Calculated properties

Calculations on a substitutional chlorine impurity (Cl_O) in an amorphous oxide of Ga and Zn in the atomic ratio 2:1 (in place of an O atom that had three Ga nearest neighbors at 1.84, 1.86 and 1.87 Å) with DD-PBE0 (remark: a learned potential made the glass; not checked against measurements; one site in one model) yield a Fermi level, counted upwards from the conduction band minimum, at which the ion takes two electrons and parts into a neutral O vacancy and a distant ion (charge +1) of -1.11 eV.
With r2SCAN meta-GGA, we obtain for F_O in a-Ga2O3 (in place of an O atom that had three Ga nearest neighbors at 1.83, 1.93 and 1.95 Å) (remark: a learned potential made the glass; not checked against measurements; one site in one model) a Fermi level, counted upwards from the conduction band minimum, at which the ion takes two electrons and parts into a neutral O vacancy and a distant ion (charge +1) of 0.55 eV.
Calculations on F on O's site in amorphous In-Zn oxide (In:Zn = 1:1) (at an O site originally bonded to Zn at 1.87 Å, Zn at 1.95 Å, In at 2.03 Å) with HISS (remark: a learned potential made the glass; not checked against measurements; one site in one model) yield a Fermi level, counted upwards from the conduction band minimum, at which the ion takes two electrons and parts into a neutral O vacancy and a distant ion (charge +1) of -0.02 eV.
Calculations on the Cl_O defect in a-In-Ga-Zn-O with a cation ratio of In:Ga:Zn = 1:3:2 (O site originally coordinated by Ga (1.85 Å) and two In (2.09 and 2.09 Å)) with DD-PBE0 (remark: a learned potential made the glass; not checked against measurements; one site in one model) yield a Fermi level, counted upwards from the conduction band minimum, at which the ion takes two electrons and parts into a neutral O vacancy and a distant ion (charge +1) of -0.16 eV.
With r2SCAN meta-GGA, we obtain for a substitutional chlorine impurity (Cl_O) in an amorphous oxide of In and Ga in the atomic ratio 1:1 (O site originally coordinated by Ga (1.83 Å) and two In (2.11 and 2.16 Å)) (remark: a learned potential made the glass; not checked against measurements; one site in one model) a Fermi level, counted upwards from the conduction band minimum, at which the ion takes two electrons and parts into a neutral O vacancy and a distant ion (charge +1) of 0.94 eV.
With r2SCAN meta-GGA, we obtain for Cl on O's site in amorphous In-Ga-Zn oxide (In:Ga:Zn = 10:1:1) (at an O site originally bonded to In at 2.15 Å, In at 2.15 Å, In at 2.21 Å, In at 2.21 Å) (remark: a learned potential made the glass; not checked against measurements; one site in one model) a Fermi level, counted upwards from the conduction band minimum, at which the ion takes two electrons and parts into a neutral O vacancy and a distant ion (charge +1) of 0.01 eV.
Calculations on a substitutional chlorine impurity (Cl_O) in an amorphous oxide of Ga and Zn in the atomic ratio 1:2 (O site originally coordinated by Ga (1.85 Å) and three Zn (1.97, 2.02 and 2.12 Å)) with HSE06 hybrid DFT (remark: a learned potential made the glass; not checked against measurements; one site in one model) yield a Fermi level, counted upwards from the conduction band minimum, at which the ion takes two electrons and parts into a neutral O vacancy and a distant ion (charge +1) of -0.08 eV.
With HISS, we obtain for the F_O defect in a-In-Ga-Zn-O with a cation ratio of In:Ga:Zn = 2:3:1 (on a host O site, original nearest neighbours Ga (1.85 Å), Ga (2.02 Å) and In (2.09 Å)) (remark: a learned potential made the glass; not checked against measurements; one site in one model) a Fermi level, counted upwards from the conduction band minimum, at which the ion takes two electrons and parts into a neutral O vacancy and a distant ion (charge +1) of 0.18 eV.
With DD-PBE0, we obtain for the F_O defect in a-In-Ga-Zn-O with a cation ratio of In:Ga:Zn = 3:2:1 (where the host O had bonds of 1.82 Å to Ga, 1.88 Å to Zn and 2.14 Å to In) (remark: a learned potential made the glass; not checked against measurements; one site in one model) a Fermi level, counted upwards from the conduction band minimum, at which the ion takes two electrons and parts into a neutral O vacancy and a distant ion (charge +1) of 0.18 eV.
Calculations on the F_O defect in a-In-Ga-Zn-O with a cation ratio of In:Ga:Zn = 1:1:2 (local environment of the original O: Zn–O 1.94 and 2.00 Å, In–O 2.12 Å, Ga–O 2.14 Å) with HSE06 hybrid DFT (remark: a learned potential made the glass; not checked against measurements; one site in one model; includes a lasting rearrangement of the glass) yield a Fermi level, counted upwards from the conduction band minimum, at which the ion takes two electrons and parts into a neutral O vacancy and a distant ion (charge +1) of 0.27 eV.
Calculations on a substitutional fluorine impurity (F_O) in an amorphous oxide of In and Zn in the atomic ratio 2:1 (on an O site originally bonded to Zn (1.87 Å), In (2.04 Å), Zn (2.05 Å)) with HSE06 (relaxed in HSE06) (remark: a learned potential made the glass; not checked against measurements; one site in one model; a lower form exists) yield a Fermi level, counted upwards from the conduction band minimum, at which the ion takes two electrons and parts into a neutral O vacancy and a distant ion (charge +1) of 0.71 eV.
With HSE06 hybrid DFT, we obtain for F on O's site in amorphous In-Ga-Zn oxide (In:Ga:Zn = 1:2:1) (at an O site originally bonded to Zn at 1.99 Å, In at 2.16 Å, Ga at 2.18 Å, In at 2.23 Å) (remark: a learned potential made the glass; not checked against measurements; one site in one model) a Fermi level, counted upwards from the conduction band minimum, at which the ion takes two electrons and parts into a neutral O vacancy and a distant ion (charge +1) of 0.31 eV.